Cl-covered Si(001)-2×1, reaction P(SiH3)3(g) + Cl* → P(SiH3)2* + SiH3Cl(g) (exchange with a surface group; the two bonds swap partners) at a surface Ge atom next to Ge, 2.36 nm² cell; rev-vdW-DF2//r2SCAN+rVV10 (remark: not checked against measurements); binding energy before reaction (negative if bound) -0.32 eV; net reaction energy including product desorption, from separated reactants to separated products -0.33 eV; reaction energy from separated reactants to adsorbed products, before desorption 0.06 eV
p(2×2) buckled-dimer reconstruction of clean Si(100), band of the skeletal bend at N bonded to two C and Hf (mixed with the motion of the slab's own bonds; skeletal bend at Hf bonded to three N and two Si; 2 modes per cell) at the reacting site after the step Hf(NEtMe)4 → Hf(NEtMe)3* + NEtMe*, 1.2 nm² surface cell; rev-vdW-DF2 (remark: not checked against measurements; the product may have lower forms); infrared intensity per cell for polarization perpendicular to the surface 2.8 km/mol
Pd2Mg (space group Pnma, orthorhombic), at the r2SCAN equilibrium geometry, lattice constants ordered b < a < c; r2SCAN+SOC + Boltzmann transport with a constant relaxation time (remark: the same calculation in r2SCAN missed its lab check on Hall coefficients for a constant mean free path; so anisotropic that a polycrystal's value can lie far from the mean); ordinary Hall coefficient R0 at 295 K in a weak field parallel to a (negative for electron-like carriers) -4.75 ×10⁻¹⁰ m³/C; weak-field ordinary Hall coefficient at 295 K with the magnetic field along the b axis -3.20 ×10⁻¹⁰ m³/C; weak-field ordinary Hall constant at 295 K for a c-axis field (positive if hole-like) -2.50 ×10⁻¹⁰ m³/C; orientation-averaged normal Hall coefficient at 295 K (low field, negative for n-type conduction) -3.48 ×10⁻¹⁰ m³/C
clean monoclinic WO3(001), ordered monolayer of the amine C12H27N (R-NH2 → RNH2*, R = dodecyl), coverage 1.84 molecules nm⁻², 1 per surface cell; BEEF-vdW on rev-vdW-DF2 geometries (remark: this kind of calculation missed its lab check; such changes were mostly too negative); coating-induced vacuum level shift without band bending -1.26 eV
SrTiO3 crystallized in a perovskite lattice, (111) film at -1% biaxial strain, space group P1, pseudocubic axes a ≤ b ≤ c, single domain at 0 K and fixed strain; GGA-PBEsol (remark: the same calculation in r2SCAN+rVV10 missed its lab check; functionals disagree on whether it's polar; the soft mode is very sensitive to the pseudopotentials; seems to include a switch that may be irreversible; the cell is polar, so this may be a frozen ferroelectric's response; its symmetry isn't settled; r2SCAN+rVV10 missed a lab check of how strain shifts anatase's soft mode; omits the quantum motion that keeps real SrTiO3 non-polar); field-induced polarization perpendicular to the film at 1 MV/cm, for the softer field polarity 32.28 μC/cm2; energy stored per unit volume at a through-thickness field of 1 MV/cm of the softer polarity 6.05 J/cm³
ordered Hf0.5Zr0.5O2 (space group Pc, monoclinic), yttrium at the hafnium position (Y_Hf), M_tot = 2 μ_B at q = +1, M_tot = 1 μ_B at q = 0, metastable state at q = 0; HISS + one-dimensional multiphonon theory with HSE06 coupling (remark: the same atoms are lower as another defect; the carrier changes its orbital on the way; the host also self-traps holes; from an extrapolated curve; near or past the s-wave limit, so it only shows fast capture; such values missed their lab check badly, and real capture can be far faster); direct multiphonon hole capture cross-section at room temperature, charge state 0 2.4e-14 cm²
step MoBr4* + Si* → MoBr3* + SiBr* on the Si-terminated (112) facet of the tetragonal phase of MoSi2; RPBE//rev-vdW-DF2 (remark: a lower path, on which other bonds change too, may exist); Ea relative to separately adsorbed reactants 1.01 eV
non-crystalline HfO2 with 6.7 surface OH groups per square nanometer, reaction O-H* + Hf(NMe2)4 → O-Hf(NMe2)3* + HNMe2 (Hf(NMe2)4 = tetrakis(dimethylamido)hafnium) at a full inhibitor layer of hexanethiol (bound by HexSH + OH* → C6H13S* + H2O; 4.2 per nm²), less one molecule per cell,, in-plane cell area 1.19 nm², pressure of the gas 10 Pa; transition-state theory on optB88-vdW//r2SCAN+rVV10 (remark: not checked against measurements; an unconfirmed saddle; one patch of a glass that a learned potential made; the separated products may be too high; with estimated vibrations); log10 of the net rate per site in s⁻¹ at 150 °C, ignoring competing reactions -9.1; log10 of the net rate per site in s⁻¹ at 250 °C, ignoring competing reactions -8.7; log10 of the net rate per site in s⁻¹ at 350 °C, ignoring competing reactions -8.5
hexagonal gallium nitride, boron–boron defect pair (B_Ga–B_Ga), charge +1, spin 1/2, about C1 symmetry, nucleus: Ga with 4 N at 1.93 to 1.99 Å, 4.36 Å from the atom with the most spin; DD-PBE0 on HSE06 geometries (remark: the isotropic part lacks core polarization); A_iso(⁶⁹Ga) 37.8 MHz; Ga-69 dipolar hyperfine constant A_dip (A∥ = A_iso + 2A_dip) 7.85 MHz
NiAl (nickel monoaluminide) (space group Pm-3m, cubic), oxygen interstitial (O_i); PBEsol + defect scattering theory (remark: not checked against measurements); dρ_0/dc (c → 0) 10.9 μΩ cm per at.%
Ni(iPr-amd) adsorbed on Ni/Si-terminated NiSi(111), iPr-amd: N,N'-diisopropylacetamidinate; rev-vdW-DF2; adsorbate net charge from Bader charge analysis -0.81 e; adsorbate-induced work function change, one adsorbate per 1.54 nm² -0.99 eV; highest harmonic vibrational frequency of the adsorbate 3145 1/cm
cubic gallium antimonide, carbon at the gallium position (C_Ga), charge state +1, free-carrier scattering neglected, defect concentration 1 × 10²⁰ cm⁻³, T = 300 K, RTA; PBEsol (partly with r2SCAN force constants) + T-matrix and Boltzmann transport (remark: the same calculation in r2SCAN missed its lab check on dopants that give free carriers; the defect's scattering is probably a little low; the host's gap nearly or wholly closes in this functional; sensitive to a small gap between the defect's levels); frequency below which phonons contribute 50% of κL 1.0 THz; cutoff phonon mean free path for 50% accumulation of κ_lat 480 nm
dissociation of adsorbed Al(CH3CH(CH2)CH3)(CH2CHCH2) into adsorbed Al(CH2CHCH2) and adsorbed CH3CH(CH2)CH3 on Al/Ir-terminated IrAl(110); RPBE//rev-vdW-DF2; activation energy from the adsorbed reactant 1.14 eV
tetragonal polymorph of Hf0.5Zr0.5O2 (P42/nmc) with 12.5% of its cation sites taken by Lu and 12.5% by Ta, 0 GPa, Hf12Zr12Lu4Ta4O64 quasirandom supercell, single configuration; r2SCAN+rVV10; effective coordination number around Ta 4.9; mean bond length at Ta sites 1.954 angstrom; effective coordination number around O 3.2; mean bond length at O sites 2.130 angstrom
gas-phase dissociation Si(iBu)F2⁻ → SiF2⁻ + iBu; ωB97M-V//ωB97X-D3(BJ) (remark: not checked against measurements); energy change on dissociation at 0 K 3.09 eV
Q³ α-cristobalite SiO2(101) surface (4.9 SiOH nm⁻²), band of the C-C stretch of CH bonded to two C and Hf (2 modes per cell) at the reacting site after the step O-H* + HfCp(NMe2)3 → O-Hf(C5H5)(NMe2)2* + HNMe2, 1.6 nm² surface cell; r2SCAN+rVV10 (remark: such values missed their lab check in r2SCAN+rVV10; the product may have lower forms); ω_harm (lowest mode of the band) 1389 1/cm; harmonic frequency ω of the band's highest-frequency mode 1395 1/cm
praseodymium-doped HfO2 in the polar Pca2_1 phase, Pr on 6.25% of cation sites with compensating V_O on 1.56% of O sites, 0 GPa, Hf30Pr2O63 quasirandom supercell, single configuration; HSE06 (remark: not checked against measurements); cell length a 5.276 angstrom; lattice parameter b 5.060 angstrom; c lattice parameter 5.103 angstrom
elementary step CH3C(CH2)N* + * → CH2C(CH2)N* + H* on TaSi2(10-12) with Si termination; optB88-vdW//rev-vdW-DF2 (remark: not checked against measurements; the surface itself rearranges); ΔE of reaction with adsorbates at infinite separation 0.38 eV
Me2NNH2 adsorbed on bare Cu(111), not dissociated, surface concentration 1.14E14 cm-2; r2SCAN+rVV10; distortion energy of the surface on adsorption 0.12 eV; ΔE_def of the adsorbate 0.21 eV; ΔE_int of the deformed adsorbate and slab -1.49 eV; non-local van der Waals contribution to the adsorption energy -0.43 eV
gas-phase Ni(CO)2 fragmentation yielding Ni(CO) and CO; CCSD(T)//ωB97X-D3(BJ) (remark: not checked against measurements); BDE(0 K) 1.84 eV
bare W(110), reaction Mo(NtBu)2(NMe2)2 → Mo(NtBu)2(NMe2)* + NMe2* (Mo(NtBu)2(NMe2)2 = bis(tert-butylimido)bis(dimethylamido)molybdenum) at a full inhibitor layer of 3-hexyne (bound by hexyne → C6H9* + ½ H2; 3.4 per nm²), 1.48 nm² cell, gas at 10 Pa; transition-state theory on rev-vdW-DF2//r2SCAN+rVV10 (remark: not checked against measurements; a higher saddle may lie on the way; a product has no bond to the surface, and might desorb; its electronic state is in doubt; the product can fall back, so it assumes a further step that takes 1 s; with estimated vibrations); log10 of the net rate per site in s⁻¹ at 150 °C, ignoring competing reactions -49.6; log10 of the net rate per site in s⁻¹ at 250 °C, ignoring competing reactions -43.9; log10 of the net rate per site in s⁻¹ at 350 °C, ignoring competing reactions -40.0
bcc Mo(100) with one adsorbed Al atom per cell, 159 Å² surface cell; r2SCAN + Boltzmann transport (remark: this method missed its lab check; the bare face reconstructs in this cell); complement of the specularity parameter, 1 - p (0 for specular scattering) 0.744; one surface's contribution to (ρ − ρ0)d in a thick film 9.52 μΩ cm nm; per-defect diffuse scattering cross section 17.6 Å²; rise in ρd above the clean-surface value, normalised to one defect per nm² 2.25 μΩ cm nm
V_O–N complex near the a-HfO2/a-InGa3Zn2O8 interface, 5.8 angstroms inside the HfO2 (amorphous) from interface 1; r²SCAN (remark: one site in one model; includes a wider rearrangement of the stack; the same calculation in HSE06 missed its lab check); Fermi level above the amorphous InGa3Zn2O8 VBM at which charge states +4 and +2 have equal formation energy 1.41 eV
lanthanum- and gadolinium-doped Pca2_1 HfO2 with the two dopants on 3.12% and 3.12% of the cation sites respectively and 1.56% of the O sites vacant for charge compensation, zero pressure, single Hf30LaGdO63 SQS realization, uniform (no nucleation or domain walls) switching through the tetragonal phase; LDA (remark: not checked against measurements; the tetragonal structure is distorted); ferroelectric switching barrier 62.7 meV per formula unit; energy difference between the reversed and initial states at fixed dopant positions 31.0 meV per formula unit; switched charge density along c divided by two (Ps) 51.1 μC/cm2
isolated Ar⁰–In⁰ atom pair, lowest-lying state found, measured from the free-atom dissociation limit; scalar-relativistic CCSD(T) (remark: not checked against measurements); interaction energy at a separation of 0.3 Å 6179.9 eV; interaction energy at a separation of 0.35 Å 4203.0 eV; interaction energy at a separation of 0.4 Å 2946.9 eV; interaction energy at a separation of 0.45 Å 2137.4 eV; interaction energy at a separation of 0.5 Å 1593.8 eV; interaction energy at a separation of 0.6 Å 942.2 eV
Ti(N(CH3)2)3Cp adsorbed on Al-terminated Al3Ti(110); RPBE//rev-vdW-DF2 (remark: the same calculation in rev-vdW-DF2 missed its lab check); formation energy referenced to the free CpTi(N(CH3)2)3 molecule 0.56 eV; formation energy relative to Ti(s), CH4(g), NH3(g) and H2(g) 12.38 eV
low-density amorphous InGaZnO4 (5.24 g/cm³), O atom (bonded to 1 In, 1 Ga and 2 Zn; 3.82 Å from the defect) at an O vacancy holding two H (charge +2; as one H on metal and a hydroxyl; the missing O was bonded to 1 In, 1 Ga and 1 Zn; nearest metals Ga at 1.6 Å, Zn at 2.0 Å, Zn at 3.0 Å, In at 3.0 Å and In at 3.6 Å); r²SCAN (remark: not checked against measurements; a learned potential made the glass; without the cell's charged background, about 0.2 eV higher per unit of positive charge; with the core hole its sign may differ); initial-state contribution to the O 1s binding energy shift from the average over O atoms in the defect-free film 0.18 eV; initial-state O 1s core-level binding energy shift relative to the same atom in the defect-free structure 0.09 eV
polar orthorhombic (Pca21) ZrO2 with Nd on 6.25% of the cation sites and compensating vacancies on 1.56% of the O sites, (001) film at +2% biaxial strain, one quasi-random Zr30Nd2O63 cell; r2SCAN+rVV10; crystal density 5.905 g/cc; ω_eff of the polar phonons 274 1/cm
α-alumina (space group R-3c, rhombohedral), copper at the aluminum position (Cu_Al), charge +1, spin 1/2, about C1 symmetry, nucleus: O with 1 Cu at 1.89 Å and 3 Al at 1.90 to 2.03 Å, 1.89 Å from the atom with the most spin; DD-PBE0 on HSE06 geometries; ¹⁷O isotropic hyperfine coupling constant -6.32 MHz; uniaxial hyperfine constant b of the oxygen-17 nucleus (A∥ = a + 2b) 10.4 MHz; ¹⁷O nuclear quadrupole coupling e²Qq/h -8.61 MHz; Voronoi spin population of the atom -0.068 electrons
barium-doped HfO2 in the polar Pca2_1 phase, Ba on 3.12% of cation sites with compensating V_O on 1.56% of O sites, (111) thin film under +1% epitaxial strain, equal biaxial, one Hf31BaO63 SQS supercell, single-domain, Cartesian 1 along the longest lattice vector of the polar cell, 3 along +P with fluorite as the zero of polarization; GGA-PBEsol (remark: not checked against measurements); piezoelectric charge constant d33,f of a clamped film, perpendicular to the film plane -1.89 pm/V
reaction Ru(dmbd)(CO)3* → Ru(CO)3* + dmbd* on Ru(0001) precovered with 1.3 dmbd per nm², 1.59 nm² cell, dmbd: 2,3-dimethylbutadiene; RPBE//rev-vdW-DF2 (remark: a ligand is bound by another atom than usual; a lower path may have been missed; only an estimate, as no saddle converged); activation energy from the adsorbed reactant 0.54 eV
Ta2O5 in non-crystalline form, reaction Ta-O + H2 → Ta-H + H-O of one molecule with one Ta-O bond, bond selected as typical, Ta–O distance 2.05 Å, first shell of 6 O for the attacked Ta and 3 Ta for the leaving O, Ta–O–Ta angles involving the bond 108°, 124°; r2SCAN on r2SCAN+rVV10 geometries (remark: not checked against measurements; a learned potential made the glass; the search is unsure in glasses with a metal); reactant complex energy with respect to the isolated molecule and the empty glass 0.67 eV